Within DFT (PBE), a (110)-oriented surface of ferroelectric sodium nitrite (11.9 Å thick film) is found to have a γ_surf of 0.16 J m-2.
Within DFT (PBEsol), a (001)-oriented surface of Mo2Ti (Fmmm, orthorhombic) (13.1 Å thick film) is found to have a γ_surf of 2.88 J m-2.
Within DFT (PBEsol), the (110) surface of MgV2O6 (C2/m) (13.0 Å film) is found to have a γ_surf of 0.61 J m-2.
A (110)-oriented surface of C2GeSi (P4/mmm, tetragonal) (6.4 Å thick film) was studied in DFT (PBE), where its γ_surf equals 0.82 J m-2.
Within SevenNet-0 (machine-learned potential), a (10-10)-oriented surface of C3HfTa2 (P-3m1, trigonal) (11.1 Å thick film) is found to have a γ_surf of 3.39 J m-2.
The (001) surface of MoSi2-type Au2Al (I4/mmm) (17.4 Å film) was studied in DFT (r2SCAN), where its γ_surf equals 1.37 J m-2.
Within DFT (PBE), a (001)-oriented surface of CrB-type HfNi (8.1 Å thick film) is found to have a γ_surf of 1.99 J m-2.
A (001)-oriented surface of CoGePdSi (P21, monoclinic) (14.1 Å thick film) was studied in MACE-MPA-0 (machine-learned potential), where its γ_surf equals 0.99 J m-2.